Relaxed structures from a DFT study of Rh(acac)(CO)2 adsorbed on Rh(111) precovered with 5.1 C2H5 per nm²

They can include metastable forms and reference structures, such as a clean host or a free molecule. Learned potentials proposed many of the starting structures, and made any amorphous part.

A slab (C23H47O4Rh101), relaxed in rev-vdW-DF2 with the first 50 atoms held:
175
Lattice="13.4753 0 0 -6.7377 11.67 0 0 0 27.5" pbc="T T F"
Rh 0 1.556 6
Rh 2.695 1.556 6
Rh 5.39 1.556 6
Rh 8.085 1.556 6
Rh 10.78 1.556 6
Rh -1.347 3.89 6
Rh 1.348 3.89 6
Rh 4.043 3.89 6
Rh 6.738 3.89 6
Rh 9.433 3.89 6
Rh -2.695 6.224 6
Rh 0 6.224 6
Rh 2.695 6.224 6
Rh 5.39 6.224 6
Rh 8.085 6.224 6
Rh -4.043 8.558 6
Rh -1.347 8.558 6
Rh 1.348 8.558 6
Rh 4.043 8.558 6
Rh 6.738 8.558 6
Rh -5.39 10.892 6
Rh -2.695 10.892 6
Rh 0 10.892 6
Rh 2.695 10.892 6
Rh 5.39 10.892 6
Rh 1.348 0.778 8.2
Rh 4.043 0.778 8.2
Rh 6.738 0.778 8.2
Rh 9.433 0.778 8.2
Rh 12.128 0.778 8.2
Rh 0 3.112 8.2
Rh 2.695 3.112 8.2
Rh 5.39 3.112 8.2
Rh 8.085 3.112 8.2
Rh 10.78 3.112 8.2
Rh -1.347 5.446 8.2
Rh 1.348 5.446 8.2
Rh 4.043 5.446 8.2
Rh 6.738 5.446 8.2
Rh 9.433 5.446 8.2
Rh -2.695 7.78 8.2
Rh 0 7.78 8.2
Rh 2.695 7.78 8.2
Rh 5.39 7.78 8.2
Rh 8.085 7.78 8.2
Rh -4.043 10.114 8.2
Rh -1.347 10.114 8.2
Rh 1.348 10.114 8.2
Rh 4.043 10.114 8.2
Rh 6.738 10.114 8.2
Rh 4.051 2.324 10.347
Rh 9.429 2.34 10.336
Rh 5.395 9.331 10.341
Rh 0.009 -0.001 10.376
Rh 5.395 0.003 10.365
Rh -1.35 2.343 10.367
Rh 1.347 2.34 10.355
Rh 6.73 2.34 10.379
Rh -2.692 4.673 10.396
Rh -0.006 4.663 10.385
Rh 2.69 4.657 10.359
Rh 5.394 4.664 10.373
Rh 8.079 4.67 10.376
Rh -1.357 6.988 10.367
Rh 1.351 7.007 10.372
Rh 4.049 6.987 10.371
Rh 6.748 6.995 10.371
Rh 9.431 6.998 10.373
Rh -5.374 9.335 10.395
Rh -2.709 9.345 10.407
Rh 0.008 9.325 10.359
Rh 2.695 9.331 10.396
Rh -4.056 11.661 10.361
Rh 1.361 11.668 10.375
Rh 4.035 11.661 10.37
Rh 8.069 1.523 12.511
Rh 10.761 1.543 12.494
Rh 0.015 1.575 12.518
Rh 2.663 1.573 12.479
Rh 4.082 3.87 12.501
Rh 9.449 3.883 12.507
Rh 0.014 6.218 12.502
Rh 2.727 6.196 12.507
Rh 8.071 6.216 12.536
Rh 4.045 8.547 12.509
Rh -1.31 8.568 12.504
Rh 6.734 8.558 12.505
Rh -2.682 10.908 12.546
Rh 0.043 10.861 12.512
Rh 5.391 10.898 12.493
Rh 5.356 1.519 12.623
Rh 5.413 6.238 12.645
Rh -1.346 3.825 12.675
Rh 1.398 3.902 12.653
Rh 6.753 3.856 12.651
Rh -2.656 6.196 12.716
Rh 1.334 8.54 12.702
Rh -4.022 8.585 12.735
Rh -5.421 10.902 12.708
Rh 2.715 10.897 12.731
C 4.717 0.652 14.428
H 7.699 2.063 14.444
H -2.754 11.434 14.356
C 7.536 3.183 14.475
H 2.388 5.633 14.5
H 8.538 3.629 14.647
C 1.873 4.635 14.564
C -2.246 6.415 14.572
H 4.052 8.274 14.616
C -3.548 8.759 14.585
H 0.126 1.959 14.722
C -1.451 3.461 14.745
C 5.29 6.451 14.722
H 0.636 6.96 14.679
C 1.15 7.939 14.708
C -5.985 10.777 14.737
Rh 9.27 6.869 14.837
H 4.348 10.807 14.805
C 3.245 10.903 14.768
H 6.426 11.082 14.752
H 4.06 1.409 14.887
H -0.178 11.246 14.862
H 3.702 3.53 14.992
H 10.969 3.568 15.044
H 0.898 4.853 15.026
H 2.181 7.75 15.041
H 7.525 9.71 15.002
H 11.976 1.296 15.062
H 4.602 5.662 15.057
H 6.305 6.21 15.06
H 9.837 1.38 15.212
C -0.848 2.165 15.225
H -0.902 4.315 15.153
C 4.88 7.819 15.217
H 5.718 8.53 15.21
H 2.834 9.961 15.152
C 5.807 0.2 15.378
H 1.743 0.948 15.378
H -0.616 9.036 15.367
H 5.629 3.112 15.545
C 2.724 3.751 15.456
O -1.482 6.419 15.479
O -3.06 9.374 15.476
C 9.537 0.405 15.629
H 2.231 2.794 15.673
C 6.654 3.477 15.681
C 0.414 8.828 15.686
C -5.196 11.602 15.739
H 8.448 0.421 15.761
H 6.33 1.052 15.827
H 6.605 4.553 15.884
H 0.927 9.783 15.854
H -4.237 11.137 15.989
O 9.324 5.198 16.058
O 7.958 7.727 16.193
H 4.469 7.778 16.247
H -1.35 11.253 16.192
H -0.606 2.205 16.307
H 2.926 4.251 16.424
H 9.993 0.325 16.636
H 7.066 2.996 16.589
H 0.965 0.031 16.68
H 0.345 8.31 16.663
C 8.992 5.167 17.295
H 9.303 3.045 17.412
C 7.798 7.354 17.409
H 6.053 8.537 17.802
C 9.464 3.939 18.031
C 8.278 6.164 17.978
H 10.551 4.027 18.192
C 7.031 8.334 18.26
H 7.58 9.288 18.282
H 8.969 3.818 19.002
H 8.073 5.996 19.034
H 6.888 7.972 19.285

A slab (C23H47O4Rh101), relaxed in rev-vdW-DF2 with the first 50 atoms held:
175
Lattice="13.4753 0 0 -6.7377 11.67 0 0 0 27.5" pbc="T T F"
Rh 0 1.556 6
Rh 2.695 1.556 6
Rh 5.39 1.556 6
Rh 8.085 1.556 6
Rh 10.78 1.556 6
Rh -1.347 3.89 6
Rh 1.348 3.89 6
Rh 4.043 3.89 6
Rh 6.738 3.89 6
Rh 9.433 3.89 6
Rh -2.695 6.224 6
Rh 0 6.224 6
Rh 2.695 6.224 6
Rh 5.39 6.224 6
Rh 8.085 6.224 6
Rh -4.043 8.558 6
Rh -1.347 8.558 6
Rh 1.348 8.558 6
Rh 4.043 8.558 6
Rh 6.738 8.558 6
Rh -5.39 10.892 6
Rh -2.695 10.892 6
Rh 0 10.892 6
Rh 2.695 10.892 6
Rh 5.39 10.892 6
Rh 1.348 0.778 8.2
Rh 4.043 0.778 8.2
Rh 6.738 0.778 8.2
Rh 9.433 0.778 8.2
Rh 12.128 0.778 8.2
Rh 0 3.112 8.2
Rh 2.695 3.112 8.2
Rh 5.39 3.112 8.2
Rh 8.085 3.112 8.2
Rh 10.78 3.112 8.2
Rh -1.347 5.446 8.2
Rh 1.348 5.446 8.2
Rh 4.043 5.446 8.2
Rh 6.738 5.446 8.2
Rh 9.433 5.446 8.2
Rh -2.695 7.78 8.2
Rh 0 7.78 8.2
Rh 2.695 7.78 8.2
Rh 5.39 7.78 8.2
Rh 8.085 7.78 8.2
Rh -4.043 10.114 8.2
Rh -1.347 10.114 8.2
Rh 1.348 10.114 8.2
Rh 4.043 10.114 8.2
Rh 6.738 10.114 8.2
Rh 4.044 2.333 10.343
Rh 4.06 6.99 10.348
Rh -4.043 11.664 10.347
Rh 8.085 0.004 10.382
Rh 13.466 0.008 10.381
Rh -1.332 2.333 10.358
Rh 1.347 2.331 10.405
Rh 6.749 2.333 10.364
Rh 9.436 2.33 10.372
Rh -2.703 4.681 10.418
Rh 0.003 4.668 10.377
Rh 2.683 4.653 10.356
Rh 5.398 4.675 10.361
Rh 8.091 4.692 10.379
Rh -4.04 7.011 10.37
Rh -1.354 7.007 10.365
Rh 1.35 7.012 10.35
Rh 6.746 7.001 10.412
Rh -2.686 9.338 10.377
Rh 2.687 9.334 10.37
Rh 5.385 9.344 10.358
Rh 8.081 9.324 10.361
Rh 0.003 9.353 10.383
Rh -1.341 11.666 10.372
Rh 4.043 11.662 10.36
Rh 10.818 1.503 12.502
Rh 2.676 1.554 12.517
Rh 5.433 1.585 12.491
Rh -1.314 3.857 12.511
Rh 4.054 3.885 12.5
Rh 6.708 3.924 12.512
Rh 0.025 6.196 12.5
Rh 2.702 6.204 12.473
Rh 3.988 8.546 12.496
Rh -4.043 8.619 12.521
Rh -1.38 8.634 12.515
Rh 6.707 8.558 12.541
Rh -5.393 10.892 12.483
Rh 2.683 10.88 12.515
Rh 8.106 1.603 12.649
Rh 9.459 3.855 12.564
Rh -2.703 10.944 12.633
Rh -0.01 1.55 12.704
Rh 1.381 3.893 12.699
Rh -2.669 6.203 12.702
Rh 5.366 6.219 12.673
Rh 1.306 8.523 12.65
Rh 0.033 10.929 12.691
Rh 5.395 10.856 12.654
Rh 8.092 6.247 12.79
C 3.705 0.471 14.348
H 2.895 1.302 14.324
H 0.024 6.55 14.283
C 0.378 7.657 14.35
H 4.131 7.843 14.44
H 6.286 8.832 14.412
C 8.609 2.491 14.491
H 9.131 3.512 14.45
H 3.454 6.205 14.48
C 4.427 6.755 14.461
C 6.018 9.948 14.454
H 4.62 1.042 14.618
C -2.489 5.921 14.586
H -0.59 8.168 14.558
C 8.175 5.99 14.681
C 0.009 1.494 14.806
C 1.624 4.317 14.751
H 1.671 5.41 14.807
Rh -3.85 7.398 14.841
H 6.963 10.403 14.79
C 0.054 10.905 14.791
H 9.394 1.85 14.917
H 3.767 3.846 14.944
H 6.211 0.115 15.096
H 0.171 0.451 15.096
H 0.897 2.058 15.103
H 6.642 3.284 15.056
H -0.537 10.02 15.068
H 2.033 10.066 15.086
H 11.339 1.49 15.153
H -1.41 3.111 15.215
H 0.663 4.023 15.199
H 3.966 9.729 15.19
H 8.715 0.15 15.26
H -4.384 10.72 15.315
C 12.238 2.052 15.459
C 7.438 2.632 15.454
C 2.814 3.745 15.507
O -1.968 5.333 15.476
H 2.235 7.416 15.529
C 4.944 10.09 15.529
C 1.417 10.899 15.452
C -3.458 11.274 15.526
H 6.995 1.652 15.669
O 7.837 5.409 15.655
C 1.169 7.636 15.665
H -2.676 10.539 15.749
H 2.697 2.681 15.755
C 5.121 6.508 15.791
H 4.821 11.144 15.815
H 5.415 5.458 15.909
H 6.025 7.122 15.899
O -2.337 8.171 16.078
O 8.25 8.344 16.113
H 1.09 8.602 16.171
H 0.748 6.874 16.343
H 3.118 0.221 16.431
H 7.773 3.07 16.409
H 5.215 9.522 16.434
H 2.954 4.287 16.462
H 12.306 1.981 16.565
H 4.432 6.765 16.619
H 1.336 10.793 16.554
C -2.497 8.531 17.298
C -4.985 8.675 17.327
H -0.663 9.599 17.56
H 6.928 10.064 17.789
C -3.725 8.726 17.941
H -0.592 7.896 18.043
H 6.474 8.359 17.991
C -1.224 8.795 18.06
C 7.287 9.083 18.139
H -3.696 9.018 18.989
H -1.421 9.086 19.098
H 7.524 9.159 19.206

A slab (C23H47O4Rh101), relaxed in rev-vdW-DF2 with the first 50 atoms held:
175
Lattice="13.4753 0 0 -6.7377 11.67 0 0 0 27.5" pbc="T T F"
Rh 0 1.556 6
Rh 2.695 1.556 6
Rh 5.39 1.556 6
Rh 8.085 1.556 6
Rh 10.78 1.556 6
Rh -1.347 3.89 6
Rh 1.348 3.89 6
Rh 4.043 3.89 6
Rh 6.738 3.89 6
Rh 9.433 3.89 6
Rh -2.695 6.224 6
Rh 0 6.224 6
Rh 2.695 6.224 6
Rh 5.39 6.224 6
Rh 8.085 6.224 6
Rh -4.043 8.558 6
Rh -1.347 8.558 6
Rh 1.348 8.558 6
Rh 4.043 8.558 6
Rh 6.738 8.558 6
Rh -5.39 10.892 6
Rh -2.695 10.892 6
Rh 0 10.892 6
Rh 2.695 10.892 6
Rh 5.39 10.892 6
Rh 1.348 0.778 8.2
Rh 4.043 0.778 8.2
Rh 6.738 0.778 8.2
Rh 9.433 0.778 8.2
Rh 12.128 0.778 8.2
Rh 0 3.112 8.2
Rh 2.695 3.112 8.2
Rh 5.39 3.112 8.2
Rh 8.085 3.112 8.2
Rh 10.78 3.112 8.2
Rh -1.347 5.446 8.2
Rh 1.348 5.446 8.2
Rh 4.043 5.446 8.2
Rh 6.738 5.446 8.2
Rh 9.433 5.446 8.2
Rh -2.695 7.78 8.2
Rh 0 7.78 8.2
Rh 2.695 7.78 8.2
Rh 5.39 7.78 8.2
Rh 8.085 7.78 8.2
Rh -4.043 10.114 8.2
Rh -1.347 10.114 8.2
Rh 1.348 10.114 8.2
Rh 4.043 10.114 8.2
Rh 6.738 10.114 8.2
Rh -1.348 11.667 10.345
Rh 2.683 0.01 10.399
Rh 8.094 0.007 10.37
Rh -1.347 2.337 10.373
Rh 1.345 2.333 10.356
Rh 4.045 2.345 10.362
Rh 6.754 2.33 10.361
Rh 9.429 2.329 10.368
Rh -2.691 4.666 10.369
Rh -0.009 4.665 10.365
Rh 2.695 4.67 10.375
Rh 5.385 4.661 10.363
Rh 8.086 4.678 10.366
Rh -1.352 7.012 10.371
Rh 1.351 6.991 10.367
Rh 4.038 6.993 10.37
Rh 6.738 6.993 10.371
Rh 9.425 7.01 10.398
Rh -5.391 9.344 10.362
Rh -2.689 9.328 10.366
Rh -0.003 9.329 10.368
Rh 2.694 9.337 10.353
Rh 5.387 9.333 10.379
Rh 4.063 11.665 10.367
Rh 6.739 11.664 10.39
Rh 0.005 1.543 12.527
Rh 5.418 1.537 12.502
Rh 10.781 1.542 12.508
Rh 1.306 3.92 12.497
Rh 6.728 3.878 12.507
Rh 9.423 3.884 12.506
Rh -2.696 6.216 12.515
Rh -0.011 6.219 12.516
Rh 5.382 6.185 12.519
Rh 6.719 8.526 12.505
Rh 1.345 8.556 12.503
Rh 4.043 8.557 12.533
Rh -2.651 10.903 12.496
Rh 0.013 10.893 12.516
Rh 2.702 10.892 12.511
Rh 2.709 1.551 12.562
Rh 4.019 3.855 12.627
Rh -4.042 8.543 12.558
Rh -5.358 10.85 12.644
Rh 8.083 1.548 12.691
Rh -1.358 3.869 12.686
Rh 2.698 6.245 12.67
Rh 8.069 6.202 12.692
Rh -1.323 8.557 12.681
Rh 5.398 10.884 12.684
H 2.715 2.052 14.42
C 3.35 3.014 14.449
H -4.178 9.016 14.457
C -4.834 9.956 14.492
C 2.826 6.452 14.748
H 3.962 8.338 14.662
C 7.965 1.709 14.782
C -1.594 3.695 14.761
H 2.635 3.752 14.849
C 8.107 6.087 14.786
C -1.11 8.661 14.766
C 5.466 10.902 14.783
H 11.009 3.039 14.926
H 7.688 9.587 14.902
H 7.353 2.606 14.979
H 8.343 5.036 15.027
H -0.123 9.12 14.951
H 6.368 11.474 15.048
H 8.993 1.933 15.107
H 5.152 1.955 15.067
H -0.051 2.19 15.139
H -1.873 4.706 15.093
H 3.627 5.765 15.063
H 1.866 6.08 15.143
H 8.967 6.706 15.092
H 2.237 8.528 15.124
H -1.877 9.377 15.1
H 5.624 9.849 15.074
H -3.187 11.281 15.092
H 6.394 0.231 15.172
H 10.818 0.858 15.183
H 5.964 5.923 15.182
H -0.467 6.611 15.156
H 6.582 7.587 15.248
C 3.11 7.86 15.22
H 3.329 10.915 15.198
H -2.221 6.867 15.316
C 4.48 2.748 15.432
H 0.48 3.87 15.405
H 1.302 11.277 15.372
C 7.41 0.498 15.513
C -0.376 3.183 15.504
C 6.834 6.538 15.479
C -1.237 7.332 15.487
C -4.157 10.913 15.47
C 4.241 11.474 15.461
H 5.087 3.651 15.597
H 1.944 0.123 15.659
H 3.445 7.874 16.273
H 4.08 2.419 16.411
H -3.973 10.415 16.442
H 7.348 0.697 16.602
H -0.591 3.08 16.586
H 6.931 6.461 16.58
H -1.116 7.457 16.582
H 4.344 11.437 16.564
H 0.51 9.186 17.466
H 6.365 9.675 17.569
O 1.855 3.629 18.218
C 2.568 4.53 18.311
O 6.031 4.052 18.403
C 5.138 4.782 18.408
Rh 3.722 5.963 18.434
O 2.155 7.264 18.491
O 5.022 7.526 18.521
C 0.905 9.255 18.493
C 2.231 8.545 18.55
C 4.715 8.773 18.579
C 3.415 9.295 18.614
C 5.899 9.703 18.568
H 3.314 10.378 18.66
H 0.989 10.314 18.763
H 5.619 10.738 18.796
H 0.184 8.754 19.154
H 6.652 9.353 19.288

A slab (C23H47O4Rh101), relaxed in rev-vdW-DF2 with the first 50 atoms held:
175
Lattice="13.4753 0 0 -6.7377 11.67 0 0 0 27.5" pbc="T T F"
Rh 0 1.556 6
Rh 2.695 1.556 6
Rh 5.39 1.556 6
Rh 8.085 1.556 6
Rh 10.78 1.556 6
Rh -1.347 3.89 6
Rh 1.348 3.89 6
Rh 4.043 3.89 6
Rh 6.738 3.89 6
Rh 9.433 3.89 6
Rh -2.695 6.224 6
Rh 0 6.224 6
Rh 2.695 6.224 6
Rh 5.39 6.224 6
Rh 8.085 6.224 6
Rh -4.043 8.558 6
Rh -1.347 8.558 6
Rh 1.348 8.558 6
Rh 4.043 8.558 6
Rh 6.738 8.558 6
Rh -5.39 10.892 6
Rh -2.695 10.892 6
Rh 0 10.892 6
Rh 2.695 10.892 6
Rh 5.39 10.892 6
Rh 1.348 0.778 8.2
Rh 4.043 0.778 8.2
Rh 6.738 0.778 8.2
Rh 9.433 0.778 8.2
Rh 12.128 0.778 8.2
Rh 0 3.112 8.2
Rh 2.695 3.112 8.2
Rh 5.39 3.112 8.2
Rh 8.085 3.112 8.2
Rh 10.78 3.112 8.2
Rh -1.347 5.446 8.2
Rh 1.348 5.446 8.2
Rh 4.043 5.446 8.2
Rh 6.738 5.446 8.2
Rh 9.433 5.446 8.2
Rh -2.695 7.78 8.2
Rh 0 7.78 8.2
Rh 2.695 7.78 8.2
Rh 5.39 7.78 8.2
Rh 8.085 7.78 8.2
Rh -4.043 10.114 8.2
Rh -1.347 10.114 8.2
Rh 1.348 10.114 8.2
Rh 4.043 10.114 8.2
Rh 6.738 10.114 8.2
Rh 4.058 2.323 10.349
Rh 9.43 2.342 10.334
Rh 0.009 0.002 10.376
Rh 5.399 0.004 10.368
Rh -1.347 2.347 10.362
Rh 1.357 2.335 10.373
Rh 6.739 2.334 10.372
Rh -2.692 4.679 10.396
Rh -0.005 4.663 10.379
Rh 2.689 4.662 10.364
Rh 5.398 4.664 10.354
Rh 8.082 4.67 10.377
Rh -1.357 6.993 10.362
Rh 1.348 7.005 10.363
Rh 4.029 7.007 10.392
Rh 6.752 7.002 10.354
Rh 9.43 7.003 10.37
Rh -5.388 9.338 10.419
Rh -2.711 9.346 10.398
Rh 0.013 9.325 10.359
Rh 2.697 9.337 10.408
Rh 5.382 9.329 10.361
Rh -4.056 11.662 10.363
Rh 1.361 11.656 10.365
Rh 4.04 11.661 10.365
Rh 8.073 1.538 12.492
Rh 0.012 1.598 12.514
Rh 2.671 1.595 12.509
Rh 10.764 1.566 12.486
Rh 4.08 3.884 12.502
Rh 9.429 3.876 12.514
Rh -0.006 6.234 12.487
Rh 2.714 6.208 12.54
Rh 5.409 6.183 12.492
Rh 8.07 6.211 12.534
Rh -1.321 8.575 12.497
Rh 6.723 8.559 12.54
Rh -2.676 10.896 12.523
Rh 0.036 10.881 12.518
Rh 5.393 10.925 12.492
Rh 5.372 1.54 12.639
Rh 1.375 3.927 12.642
Rh 4.078 8.538 12.649
Rh 1.336 8.556 12.637
Rh -1.358 3.847 12.678
Rh 6.747 3.866 12.654
Rh -2.668 6.21 12.709
Rh -4.041 8.598 12.73
Rh -5.43 10.93 12.718
Rh 2.721 10.933 12.699
C 4.377 0.871 14.355
H 3.36 1.349 14.443
H 2.414 5.857 14.409
H -2.593 11.418 14.369
C 1.767 4.911 14.462
C -2.219 6.516 14.549
H 6.108 8.312 14.484
C 4.982 8.425 14.55
C -3.622 8.825 14.584
C 7.214 3.586 14.674
C 1.094 8.471 14.719
C -6.03 10.887 14.744
H 6.375 11.184 14.724
H -0.069 1.939 14.834
C -1.486 3.582 14.76
H 8.293 3.788 14.799
H 0.804 5.298 14.834
Rh 9.287 6.905 14.835
C 3.077 11.224 14.761
H 7.047 2.52 14.871
H 0.342 10.52 14.87
H 4.172 11.267 14.886
H 4.577 6.325 15
H 0.744 7.461 14.972
H 4.829 9.415 15.002
H 7.478 9.826 15.026
H 11.715 1.437 15.072
H 9.516 1.708 15.051
H 3.374 3.591 15.14
H 10.953 3.811 15.052
H 2.125 8.581 15.074
H -0.843 4.378 15.151
H -0.886 9.263 15.172
H 2.735 10.281 15.203
C -1.039 2.239 15.28
C 0.173 9.515 15.313
H 8.076 0.72 15.362
H 5.321 4.332 15.449
O -1.413 6.578 15.418
C 9.171 0.74 15.452
H 1.568 1.096 15.499
C 2.427 4.019 15.506
H 6.636 5.524 15.463
C 4.494 7.315 15.471
O -3.199 9.469 15.488
C 6.402 4.46 15.603
H 6.063 0.628 15.726
C 5.071 1.098 15.697
C 1.447 0.043 15.783
H 1.764 3.186 15.783
H 3.444 7.461 15.763
H 5.183 2.167 15.914
H -4.3 11.298 15.996
O 9.397 5.312 16.15
O 7.876 7.75 16.096
H -0.875 2.265 16.378
H 2.649 4.592 16.427
H 5.095 7.282 16.398
H 0.339 9.624 16.405
H 4.471 0.648 16.51
H 9.411 0.732 16.536
H 0.873 0.03 16.732
H 6.614 4.207 16.661
C 7.777 7.492 17.349
C 9.007 5.325 17.369
H 6.182 8.917 17.572
H 8.885 3.213 17.66
C 8.299 6.363 17.997
H 10.454 3.917 18.077
C 9.367 4.081 18.139
C 7.041 8.54 18.144
H 7.722 9.392 18.304
H 8.096 6.258 19.061
H 6.709 8.167 19.121
H 9.058 4.133 19.189

A slab (C23H47O4Rh101), relaxed in rev-vdW-DF2 with the first 50 atoms held:
175
Lattice="13.4753 0 0 -6.7377 11.67 0 0 0 32.5" pbc="T T F"
Rh 0 1.556 6
Rh 2.695 1.556 6
Rh 5.39 1.556 6
Rh 8.085 1.556 6
Rh 10.78 1.556 6
Rh -1.347 3.89 6
Rh 1.348 3.89 6
Rh 4.043 3.89 6
Rh 6.738 3.89 6
Rh 9.433 3.89 6
Rh -2.695 6.224 6
Rh 0 6.224 6
Rh 2.695 6.224 6
Rh 5.39 6.224 6
Rh 8.085 6.224 6
Rh -4.043 8.558 6
Rh -1.347 8.558 6
Rh 1.348 8.558 6
Rh 4.043 8.558 6
Rh 6.738 8.558 6
Rh -5.39 10.892 6
Rh -2.695 10.892 6
Rh 0 10.892 6
Rh 2.695 10.892 6
Rh 5.39 10.892 6
Rh 1.348 0.778 8.2
Rh 4.043 0.778 8.2
Rh 6.738 0.778 8.2
Rh 9.433 0.778 8.2
Rh 12.128 0.778 8.2
Rh 0 3.112 8.2
Rh 2.695 3.112 8.2
Rh 5.39 3.112 8.2
Rh 8.085 3.112 8.2
Rh 10.78 3.112 8.2
Rh -1.347 5.446 8.2
Rh 1.348 5.446 8.2
Rh 4.043 5.446 8.2
Rh 6.738 5.446 8.2
Rh 9.433 5.446 8.2
Rh -2.695 7.78 8.2
Rh 0 7.78 8.2
Rh 2.695 7.78 8.2
Rh 5.39 7.78 8.2
Rh 8.085 7.78 8.2
Rh -4.043 10.114 8.2
Rh -1.347 10.114 8.2
Rh 1.348 10.114 8.2
Rh 4.043 10.114 8.2
Rh 6.738 10.114 8.2
Rh -4.04 7.005 10.342
Rh 0.004 0.007 10.365
Rh 8.09 0.001 10.387
Rh -1.339 2.318 10.365
Rh 1.349 2.331 10.376
Rh 4.043 2.341 10.367
Rh 6.748 2.321 10.375
Rh 9.427 2.32 10.371
Rh 0.012 4.676 10.375
Rh 2.701 4.671 10.383
Rh 5.381 4.663 10.36
Rh 8.074 4.658 10.373
Rh 10.779 4.657 10.365
Rh -1.343 7.017 10.365
Rh 1.36 7.005 10.379
Rh 4.035 6.998 10.366
Rh 6.733 7.012 10.363
Rh -2.688 9.34 10.383
Rh -0.002 9.336 10.366
Rh 2.698 9.346 10.359
Rh 5.403 9.33 10.365
Rh 8.082 9.336 10.363
Rh -4.028 11.657 10.37
Rh -1.349 11.665 10.368
Rh 4.038 11.659 10.365
Rh 2.703 1.547 12.514
Rh 5.394 1.522 12.506
Rh 10.794 1.526 12.515
Rh -1.337 3.866 12.517
Rh 1.37 3.876 12.528
Rh 6.737 3.906 12.539
Rh 9.448 3.886 12.537
Rh -2.72 6.196 12.509
Rh -0.02 6.203 12.541
Rh 8.091 6.232 12.509
Rh 5.391 6.258 12.499
Rh -4.038 8.55 12.504
Rh 4.071 8.546 12.507
Rh 1.38 8.558 12.506
Rh -5.392 10.893 12.501
Rh -0.019 10.902 12.52
Rh 5.397 10.887 12.508
Rh 4.084 3.884 12.638
Rh 2.689 10.859 12.641
Rh 0.007 1.551 12.689
Rh 8.12 1.587 12.702
Rh 2.687 6.21 12.684
Rh -1.345 8.514 12.654
Rh 6.765 8.555 12.691
Rh -2.686 10.874 12.697
H 6.204 4.086 14.435
C 5.078 3.911 14.493
H -0.252 6.719 14.485
C -0.956 7.608 14.517
H 1.642 9.208 14.549
C 2.243 10.156 14.576
H 9.633 3.696 14.713
C 0.141 1.499 14.781
C 8.446 1.831 14.77
C 2.533 6.296 14.781
C 7.036 8.633 14.77
C -2.985 11.014 14.773
H 3.261 0.323 14.905
H 5.243 1.778 14.905
H -2.727 6.355 14.872
H 8.074 8.965 14.943
H 0.2 0.429 15.046
H 9.245 1.107 14.992
H 1.108 1.968 15.03
H 4.72 4.838 14.967
H 1.981 7.22 15.015
H -0.356 8.383 15.023
H -3.73 10.242 15.028
H 1.564 10.91 15.003
H 3.572 6.449 15.119
H 4.088 9.095 15.066
H 6.364 9.44 15.105
H 7.509 1.464 15.221
H -1.089 3.252 15.225
H 2.403 4.162 15.244
H 0.833 4.981 15.202
H 7.465 6.535 15.193
H 11.501 1.71 15.275
C 8.827 3.196 15.313
H 5.741 6.964 15.325
C -2.167 7.192 15.341
H -0.887 11.444 15.262
C 4.859 2.699 15.379
H 7.986 3.899 15.372
C 3.467 9.924 15.449
C -1.005 2.186 15.502
C 1.893 5.107 15.481
C 6.765 7.332 15.502
H -2.879 8.019 15.48
H 4.107 10.82 15.501
H 3.792 2.535 15.592
C -1.756 10.896 15.662
H -1.447 9.853 15.794
H 5.387 2.811 16.346
H 9.265 3.107 16.328
H -1.855 6.835 16.343
H 3.166 9.661 16.482
H -0.86 2.14 16.601
H 1.926 5.237 16.582
H 6.886 7.466 16.595
H -1.967 11.31 16.667
O 9.127 5.787 17.911
C 9.568 5.792 18.976
O -0.654 4.709 19.559
C -1.633 5.133 19.995
Rh -3.205 5.807 20.684
O 8.518 6.538 21.412
H 6.712 8.264 22.242
H 6.148 6.618 22.545
O -2.409 5.852 22.554
C 8.27 6.853 22.631
C 6.878 7.374 22.866
C -2.996 6.26 23.621
C 9.166 6.741 23.704
H 6.7 7.629 23.917
H -1.244 6.804 24.718
H 8.81 7.051 24.685
C -2.144 6.188 24.861
H -1.805 5.153 25.01
H -2.679 6.529 25.754
